Computed values

- Al2O3 (amorphous, surface OH: 7.2 nm⁻²), band of the symmetric C-H stretch of CH3 bonded to Si (3 modes per cell) at the reacting site after the step O-H* + SiMe3(NMe2) → O-SiMe3* + HNMe2, 1.1 nm² cell: r²SCAN+rVV10 (remark: not checked against measurements; one small patch, and a learned potential made the glass; the product may have lower forms) infrared intensity I⊥ (per cell, field perpendicular to the surface plane) 6.5 km/mol
- amorphous hydrogenated silicon carbonitride (a-SiCN:H) containing 39 at.% hydrogen (Si36N22C28H54 model), reaction Si-H + NH3 → Si-NH2 + H2 of one molecule with one Si-H bond, at one 1.49 Å bond picked as typical, with the attacked Si bonded to 1 H and 3 C, and the leaving H to 1 Si: PBE0-D3(BJ) on r²SCAN+rVV10 geometries (remark: not checked against measurements; the glass is a bond-switching model) pre-reactive complex energy relative to the separated reactants (free molecule and empty glass) -0.11 eV
- a shorted capacitor of polar (Pca21) Hf0.5Zr0.5O2 (001) between W(110) electrodes, 8 cation planes thick, ordered alloy, bcc W strained to fit the film, abrupt single-domain model, polarization counted from cubic fluorite, with 1/6 O removed for each outermost cation at its top interface, polarized toward the top interface, at the interface that the polarization points away from: r²SCAN+rVV10 (remark: not checked against measurements) d(outermost film cations–first electrode plane) 2.80 Å, out-of-plane buckling of the electrode's atomic layer adjacent to the film 0.23 Å, Bader charge per unit area of the electrode half nearer the interface 3.23 e/nm², average atoms-in-molecules (AIM) charge q(O) of the film's outermost oxygen -1.25 e, z(outermost O) − z(outermost cations) in the film (z pointing outward) 1.48 Å
- alpha-quartz SiO2, interstitial hydrogen atom adjacent to a magnesium-on-silicon substitution, net spin 0 μB at charge +1 and 1 μB at charge 0, in a metastable form at charge 0: DFT-r2SCAN (remark: it has rearranged away from the named sites; such values missed their lab check) Franck–Condon shift dFC in charge state 0, from the geometry of charge state +1 4.52 eV